Computed values

- GaAl3As4 [No. 160], substitutional tin on the aluminum site (site 4 of 6), 1-in-18 replacement: r2SCAN+rVV10 substitutional energy 2.12 eV